Simulation summary

| compound | space group | system | functional | remark | result |
|---|---|---|---|---|---|
| Q³ α-cristobalite SiO2(101) surface (4.9 SiOH nm⁻²) | - | band of the Si-O stretch of O bonded to B and Si (mixed with the B-Cl stretch of Cl bonded to B; one mode per cell) at the reacting site after the step O-SiMe3* + BCl3 → O-BCl2* + SiMe3Cl (earlier: SiMe3(NMe2) binds at O-H and loses NMe2 as HNMe2), cell area 1.6 nm² | DFT-PBEsol | such values missed their lab check in r2SCAN+rVV10; the product may have lower forms | wave number (harmonic) 845 cm-1 |
| transition state for diffusion of N into the Si-terminated hexagonal MoSi2(10-11) surface | - | weakest-bound atom of a 9.8 atoms/nm² N adlayer (7 per supercell), between its preferred adsorption site and its preferred subsurface site in the top 2.15 Å, others still adsorbed | rev-vdW-DF2 | the layer reconstructs the surface, and other reconstructions may be lower; a whole plane shifted sideways, so it may depend on the slab's size; the highest saddle may be that of a move along the surface | largest atomic displacement in the host lattice caused by all the cell's nitrogen atoms together 1.64 Å; E_strain of the host lattice (whole cell, due to all N atoms) 6.71 eV |
| step in which adsorbed MoO2I2 and adsorbed H react to give adsorbed MoO2I and adsorbed HI on Mo(111) | - | - | optB88-vdW//rev-vdW-DF2 | the same calculation in rev-vdW-DF2 missed its lab check; a bond is so stretched that an adsorbate may be little more than its pieces; no saddle, and the path may rise further; the top lies below the separated reactants or products | barrier along the proposed path, relative to the separately adsorbed reactants 2.24 eV |
| N vacancy near the Si3N4/polar-Al0.25Ga0.75N interfaces | - | 5.0 Å into the amorphous Si3N4 from interface 1, the metal face, (0001), of Al0.25Ga0.75N against Si3N4, total charge +1, reaction: among the atoms of the N vacancy + H2, a step that breaks Si-N, Si-N and H-H and forms H-Si, N-Si, Si-H, Si-H and Si-N | hybrid DFT (HSE06) | one path at one site in one model; not checked against measurements | total-energy change from initial to final state -3.04 eV |
| HfN (hafnium nitride) | #225 | freestanding 1.69-nm-thick (111)-oriented thin film, conduction along [1-21] at 300 K, 13 layers of atoms, each face ending in hafnium | DFT (r2SCAN) | not checked against measurements; magnetic here, unlike the bulk, perhaps spuriously; functionals differ widely on its moments | ballistic conductance per unit width for a Fermi level shift of -0.2 eV 12.7 G₀/nm; ballistic conductance per unit width for a Fermi level shift of -0.1 eV 12.4 G₀/nm; ballistic conductance per unit width for a Fermi level shift of +0.1 eV 14.5 G₀/nm; ballistic conductance per unit width for a Fermi level shift of +0.2 eV 15.0 G₀/nm |
| Ga atom inserted into amorphous Pd80Si20 | - | optimized from starting points in the largest free-volume pockets, avg. over sites | PBEsol on r2SCAN geometries | not checked against measurements; a learned potential made the glass | insertion energy relative to bulk Ga -1.06 eV |
| sapphire (Al2O3) | - | Zn_Al-V_Al pair, lowest-energy configuration for each charge state | DD-r2SCAN | the pair may not be bound; the supercell may bias an open shell's anisotropy; not checked against measurements | minimum principal component of the elastic dipole tensor, charge state -3, Fermi level at the valence band maximum (positive for expansion) 8.6 eV; middle eigenvalue of the elastic dipole tensor, charge state -3, E_F at the valence band maximum (positive for lattice expansion) 25.4 eV; maximum eigenvalue of the elastic dipole tensor P_ij for q = -3 and E_F = E_VBM (positive = expansive) 28.8 eV |
| luzonite Ga0.75Al0.25As | #215 | Sb_Ga center, chemically ordered alloy | r2SCAN with HSE06 band edges | - | ε(1+/2+) − E_v 0.70 eV; E_c − ε(1+/2+) 0.97 eV; ε(0/1+) − E_v 1.13 eV; E_c − ε(0/1+) 0.54 eV |
| H3PO4-assisted hydrolysis of the Si-O bond of Si(CH2SiH3)(OH)2-OSiH3 in water (cluster model of a low-k film or silane monolayer) | - | plus 3 explicit H2O, etchant conc. 1 M, proceeding associatively | LC-ωPBE-D3(BJ)/SMD//B3LYP-D4 | this method missed its lab check | Gibbs energy of activation at 25 °C taken as the largest increase from the reactants or any preceding minimum 92.8 kJ mol⁻¹; log10 k (Eyring, per bond, k in s⁻¹, 25 °C, 1 M etchant) -3.5 |
| diamond cubic Si | Fd-3m | interstitial F next to interstitial O, net spin 1 μB at charge 0 and 0 μB at charge -1, in a metastable form at charge 0 | DD-r2SCAN + one-dimensional multiphonon theory with HSE06 coupling | one charge is never the lowest (negative U); such values missed their lab check badly, and real capture can be far faster | σ_n (direct multiphonon, 300 K, q = 0) 3.4e-16 cm² |
| HfO2 | Pca21 | Si on Hf's site next to Zr on Hf's site, charge -1, spin 1/2, about C1 symmetry, nucleus: O with 3 Hf at 2.08 to 2.14 Å, 2.61 Å from the atom with the most spin | r2SCAN on HSE06 geometries | the electron may be partly the host's own; in a test radical the isotropic part was over 25% off the all-electron value | ¹⁷O isotropic hyperfine coupling constant -51.6 MHz; anisotropic part b of the ¹⁷O hyperfine interaction (A∥ = a_iso + 2b) -4.95 MHz |
| clean Ru(0001) surface | - | gain peak (mostly the umbrella of CH3 bonded to Al) in the infrared difference spectrum (after less before, reacting groups only, field normal to the surface, 20 cm-1 line width) of the step AlMe3 → AlMe2* + Me*, cell area 1.0 nm² | r2SCAN+rVV10 | not checked against measurements; the product may have lower forms | IR intensity increase ΔI per cell, as one line of the same peak height 9.9 km/mol |